Calculated properties

1. amorphous InGaZnO4 with 6.9 OH per nm², band of the antisymmetric Zn-O stretch of O bonded to Al and two Zn (one mode per cell) at the reacting site after the step O-AlCl2* + H2O → O-AlCl(OH)* + HCl (earlier: AlCl3 monomer binds at O-H and loses Cl as HCl), 1.2 nm² cell: rev-vdW-DF2 (remark: one small patch, and a learned potential made the glass; the product may have lower forms) mean length of the stretching bonds 1.951 Å
2. m-hafnium oxide, Sc_Hf–v_O complex, charge 0, spin 1/2, on the O site with 3 Hf at a mean 2.08 Å, about C1 symmetry, nucleus: Hf with 7 O at 2.05 to 2.25 Å, 3.38 Å from the atom with the most spin: PBEsol on HSE06 geometries net spin on the atom (in its Voronoi cell) 0.007 electrons
3. ZrSiO4 in I41/amd, La on Zr's site next to interstitial H, charge +2, spin 1, about C1 symmetry, nucleus: O with 1 Si at 1.66 Å and 2 Zr at 2.23 to 2.31 Å, 7.93 Å from the atom with the most spin: r2SCAN on HSE06 geometries (remark: the defect's images may have set the spin's place; in a test radical the isotropic part was over 25% off the all-electron value) isotropic ¹⁷O hyperfine coupling a -36.8 MHz, axial ¹⁷O hyperfine coupling b (A∥ = a + 2b) -31.7 MHz
4. Ru(EtCp) adsorbed on Al/Ru-terminated RuAl(110): rev-vdW-DF2 shortest bond from adsorbate Ru to surface Ru 2.39 Å, shortest bond from adsorbate Ru to surface Al 2.67 Å, longest C-C bond length within the adsorbate 1.52 Å, longest Ru-C bond length within the adsorbate 2.28 Å
5. oxygen vacancy with 2 adjacent Hf replaced by 2 Al near the interface between amorphous HfO2 and amorphous InGaZnO4, 0.0 Å into the amorphous HfO2 from interface 1: HSE06 (remark: one site in one model) net spin moment (charge state 0) 0.00 μB
6. α-cristobalite SiO2(101) surface with 4.9 single silanol groups per nm², C atom (in CH5InN; bonded to 3 H and In) of the adsorbed product of the step O-InMe2* + NH3 → O-InMe(NH2)* + CH4 (earlier: InMe3 binds at O-H and loses Me as CH4), coverage 0.61 per nm²: HSE06 ΔSCF on r2SCAN+rVV10 geometries (remark: its lab check passed, but had no case like this; the product may have lower forms) core-level C 1s binding energy (from the vacuum level of the adsorbate-free surface, calibrated to one measured line) 290.15 eV
7. Sn–O bond cleavage in the Sn(OH)3–OIn(OH)2(H2O) cluster (model of oxides of In, Ga, Zn or Sn such as IGZO or ITO) by aqueous OH⁻, 3 further explicit waters, etchant at 1 mol/L, hydrolysis: r2SCAN-D4/SMD//B3LYP-D4 (remark: this method missed its lab check; the change with temperature is unreliable; the metal has fewer neighbors than in many solids, so may react far more easily than its film; the metal may hold too few waters; ωB97M-V's barriers on metals are below measured ones; forms with a further bridge, which can be much lower, were left out) log10 of the Eyring rate per bond in s⁻¹ (80 °C, 1 mol/L of etchant) 5.5
8. clean GaP(001)-2×4 with mixed dimers, reaction Si2H6(g) → SiH3* + SiH3* (dissociative adsorption; SiH3 goes to the Ga atom and SiH3 to the P atom) at the two atoms of one dimer (bare Ga and bare P), 2.36 nm² cell: rev-vdW-DF2//r2SCAN+rVV10 (remark: not checked against measurements) adsorption energy before reaction (negative if bound) -0.38 eV, reaction energy (from the separated reactants to the product, at the best site found) -1.16 eV
9. HfSi2 in Cmcm, interstitial O next to a vacancy of Hf: LAK + defect scattering theory (remark: not checked against measurements; another form may be the real one; another form has nearly the same energy) residual resistivity in the dilute limit (averaged over directions) 77.9 μΩ cm per at.%
10. F/Si0.5Ge0.5(100)-(2×1) at a coverage of one F on each dimer atom, etch step F2(g) → F (on a further Ge and a further Si) + F (on the site's neighbour Si), with the surface's Ge-Si parted (the first reaction of F2 near the Ge-Si dimer bond of (*Ge)(*Si)(*SiF)GeF), at a site with one Ge that starts bonded to F at 1.75, Si at 2.40, Si at 2.47 and Ge at 2.44 Å, 1.22 nm² cell: r2SCAN+rVV10 (remark: this method missed its lab check on barriers; another bond may react more easily; one random arrangement of the alloy; the saddle may be that of another motion) activation barrier (from the adsorbed state) 0.06 eV, transition-state energy (relative to the separated reactants) -0.17 eV, reverse barrier 6.54 eV, overall barrier (largest rise from any state to a later one) 0.06 eV
11. an extra Br atom in amorphous Ti35Si22N43, mean over cells: r2SCAN on a learned potential's geometries (remark: a learned potential made the glass; too high, as those sites weren't relaxed in DFT) median energy of its other sites above the most stable 4.16 eV
12. beta-silicon nitride, Fe_i, in its lowest form at each charge: DD-r2SCAN (remark: the supercell may bias an open shell's anisotropy; not checked against measurements) lowest principal value of the elastic dipole (positive if it expands the crystal) (charge 0) 0.8 eV, middle principal value of the elastic dipole (positive if it expands the crystal) (charge 0) 0.8 eV, highest principal value of the elastic dipole (positive if it expands the crystal) (charge 0) 6.4 eV
13. Al(CH3)2Cl adsorbate on the NiAl(110) slab with mixed Al–Ni termination and a pre-existing adlayer of 3.2 PF3 units per nm², 0.94 nm² cell: rev-vdW-DF2 (remark: it may split as it lands) shortest bond from adsorbate Al to surface Ni 2.55 Å, shortest bond from adsorbate Cl to surface Al 2.41 Å, longest Al-C bond length within the adsorbate 1.97 Å, Al-Cl bond length within the adsorbate 2.39 Å
14. gallium vacancy in the vicinity of the interface between a pseudomorphic Al0.5Ga0.5N layer and GaN(0001), 6.2 Å into the GaN from interface 1, the Ga face, (0001), of GaN against Al0.5Ga0.5N, at a site bonded to 4 N: HSE06 (remark: one site in one model; a metastable level; the defect moves or rebonds away from this site; this method missed its lab check) transition level above valence band of GaN (+3/+2) 0.92 eV, transition level below conduction band of GaN (+3/+2) 2.29 eV, transition level above valence band of Al0.5Ga0.5N (+3/+2) 1.39 eV, transition level below conduction band of Al0.5Ga0.5N (+3/+2) 2.76 eV
15. 4H-silicon carbide, S_C–v_C complex, on the hexagonal site of C and the hexagonal site of C, net spin 1 μB at charge +1 and 0 μB at charge 0: r²SCAN (remark: such energies were too low in their lab check) vertical emission energy if radiative (electron capture at charge +1) 0.78 eV, vertical photoionization energy (electron release from charge 0) 1.80 eV, vertical emission energy if radiative (hole capture at charge 0) 0.80 eV, vertical photoionization energy (hole release from charge +1) 1.83 eV
16. Ti in P63/mmc, Si on Ti's site at the top of the slip by 1/3[-12-10] on (10-10): PBEsol on r2SCAN geometries (remark: not checked against measurements) segregation energy (on the site nearest the fault plane, negative if bound) 0.515 eV, segregation energy (on the lowest site near the fault, negative if bound) -0.075 eV
17. Ti(C6H6)2(ads) → Ti(C6H6)(ads) + C6H6(ads) on Si-terminated TiSi2(111) (C54 phase) precovered with 5.5×10¹⁴ I atoms/cm², 1.82 nm² cell: RPBE//rev-vdW-DF2 (remark: DFT didn't follow the whole path) energy of the transition state relative to the gas-phase reactant 0.38 eV
18. In2O3 (Ia-3) with S on 4.17% of the O sites (1.9×10²¹ cm⁻³), periodic array of neutral dopants, at the undoped r2SCAN lattice, no spin-orbit coupling: LAK on r2SCAN geometries (remark: not checked against measurements) shift of the valence band edge on doping (aligned at the host's cores) 0.011 eV, spectral weight kept by the valence band edge 94 %, share of the valence band edge on S 10 %, shift of the conduction band edge on doping (aligned at the host's cores) 0.190 eV, spectral weight kept by the conduction band edge 95 %, share of the conduction band edge on S 2.4 %
19. c-indium oxide, Co_In, charge -1, spin 3/2, on the In site with 6 O at a mean 2.19 Å, about C2 symmetry, nucleus: O with 3 In at 2.11 to 2.16 Å and 1 Co at 2.24 Å, 2.24 Å from the atom with the most spin, mean of 2 alike: r2SCAN on HSE06 geometries quadrupole coupling eQVzz/h of ¹⁷O 2.46 MHz, net spin on the atom (in its Voronoi cell) 0.037 electrons
20. vacuum-separated Hf0.5Zr0.5O2 (110) slab containing 8 cation planes and constructed from the non-centrosymmetric orthorhombic structure (space group Pca2_1), polar axis c, Hf and Zr in alternate planes, with 1 × (O added as a peroxide) on each face per 37 Å² cell: HSE06 on r2SCAN+rVV10 geometries (remark: not checked against measurements) surface energy (mean of both faces, relative to the crystal and free O2 at 0 K) 1.64 J/m2, energy relative to the bulk monoclinic (P21/c) phase and free O2 at 0 K 538.5 meV per cation, energy of the crystal that it was cut from relative to the bulk monoclinic (P21/c) phase 67.1 meV per cation, energy change from the bare film (per O added as a peroxide, taking up O2, negative if favorable) 0.119 eV, magnitude of the difference between its faces' vacuum levels 0.02 eV, change in ionisation energy from the bare film (from the bulk band edge, mean of both faces) 1.32 eV
21. pristine (10-10) surface of wurtzite ZnO, ordered monolayer of the phosphonic acid C11H23O3P (R-PO(OH)2 → RPO3H* + H*, R = undec-10-enyl, H* on a surface anion): optB88-vdW on rev-vdW-DF2 geometries (remark: not checked against measurements; a small difference, which magnifies errors; at one density or more, protons moved, so the layer isn't quite the equation's product) reaction energy per added molecule (on going from 2.39 to 2.98 per nm², negative if favourable) -4.5 eV
22. RbNbO3 crystallized as a defect pyrochlore, stress-free, space group Cc: r2SCAN+rVV10 (remark: not checked against measurements; the defect-pyrochlore cell's phonons weren't tested) mean bond length of Rb 2.777 Å, effective coordination number of Rb 6, mean bond length of Nb 1.982 Å, effective coordination number of Nb 5.7
23. nitrogen adatom on NH-precovered molybdenum (321) (12.6 × 10¹⁴ NH per cm²), 1.11 nm² cell: rev-vdW-DF2 net Bader charge on the adsorbate -1.23 e, work function change on adsorption 0.19 eV, highest harmonic wavenumber of the adsorbate 579 cm-1
24. short-circuited Ru(0001)/wurtzite AlN(0001)/Ru(0001) capacitor, 8 cation planes thick, hcp Ru strained to fit the film, abrupt single-domain model, with 2/3 N added for each outermost cation at its top interface, polarized away from the top interface: LDA on r2SCAN+rVV10 geometries (remark: not checked against measurements; includes any change in the interface's reconstruction) energy change from the stoichiometric interface (relative to N2 at 0 K, uncorrected) -0.12 eV per N added